SCAN+rVV10 gives BaSr3Pd (Pm-3m) a near-Fermi-level density of states (DOS, window half-width ≈ 0.2 eV) of 0.784 states/eV per atom.
r2SCAN meta-GGA predicts that AgZn2Ga (R3m) (shear strain of +2.25% between the [1-100] and [11-20] directions) (remark: without LO-TO splitting) has an ω_max(Γ) of 205 cm-1.
SevenNet-l3i5 (machine-learned potential) predicts that Eu2AgMg (Amm2) (remark: doubtful: it relaxed to a cell whose proportions differ from the given one's by over 8%) has an average volume per atom of 31.6 Å³/atom.
r2SCAN meta-GGA predicts that Y2ScRh3Ni3In3 (Imm2) (+0.5% biaxial strain in the (010) plane) has a unit-cell edge length a of 4.636 Å, a unit-cell edge length b of 13.80 Å, a unit cell dimension c of 6.412 Å, a D_calc of 8.517 g/cm3, an average nearest-neighbor distance of 2.741 Å and a distance from rhodium to the closest atom in its first coordination shell of 2.684 Å.
DFT (PBEsol) gives Cs2Rb2NaAg3S4 (Fmm2) (remark: without LO-TO splitting) an ω_max(Γ) of 239 cm-1.
r2SCAN+D3(BJ) gives ScSb2Se2S2Br (C2/m) (-1% axial strain in the [010] direction) (remark: without LO-TO splitting) an ω_max(Γ) of 300 cm-1.
HSE06 hybrid DFT gives Li2SrOsO6 (Fm-3m) (remark: doubtful) an electron effective mass of 0.79 m₀.
DFT (PBEsol) predicts that Mo2Ga2C (P6_3/mmc) has a formation energy per atom of -0.20 eV/atom.
DFT (PBEsol) predicts that Mg4Al (I4/m) has an average volume per atom of 21.1 Å³/atom.
HSE06 hybrid DFT predicts that ZnGa2SiAs4 (I-42m) has a unit-cell edge length a of 5.658 Å, a unit cell dimension c of 11.15 Å, a D_calc of 4.956 g/cm3, an average nearest-neighbor distance of 2.403 Å and a mean bond length at the As site for 4-fold coordination of 2.439 Å.
DFT (PBEsol) gives Hf3PtS7Te (R3m) an incompressibility of 45 GPa.
HSE06 hybrid DFT predicts that SrNb2Ir2 (I4/mmm) has a formation energy per atom of -0.48 eV/atom.